DFT results

LiNO₃·H₂O (P1, #1) was studied in vdW-DF3-opt2, where its density equals 1.80 g/cm³.
InGa₃Se₄ (indium gallium selenide) (Pm, #6) was studied in r2SCAN+rVV10, where its density equals 5.16 g/cm³, its energy above competing phases equals 13 meV/atom and its cohesive energy equals 3.48 eV/atom.
Within r2SCAN meta-GGA, YZnAlSi (yttrium zinc aluminum silicide) (Pmm2, #25) is found to have a density of 4.48 g/cm³, a cohesive energy of 3.83 eV/atom and a states at Fermi level of 0.416 per eV per atom.
Within optB86b-vdW, AuGeAs (Cc, #9) is found to have a density of 8.78 g/cm³ and a states at Fermi level of 0.008 per eV per atom.
Within DFT-LDA, Ba₂CaTi₃O₉ (barium calcium titanium oxide) (Pmm2, #25) is found to have a density of 5.59 g/cm³.
Ge₂SiSe₄ (Pc, #7) was studied in r2SCAN meta-GGA, where its density equals 3.97 g/cm³, its energy above competing phases equals 49 meV/atom and its cohesive energy equals 3.53 eV/atom.
Heusler Co₂MnSb (Fm-3m, #225) was studied in r2SCAN meta-GGA, where its density equals 9.18 g/cm³, its energy above competing phases equals -22 meV/atom and its cohesive energy equals 3.97 eV/atom.
Within r2SCAN meta-GGA, intermetallic LaHg₄In₄Pb₈ (I4/m, #87) is found to have a density of 10.41 g/cm³, a cohesive energy of 2.29 eV/atom and a states at Fermi level of 0.482 per eV per atom.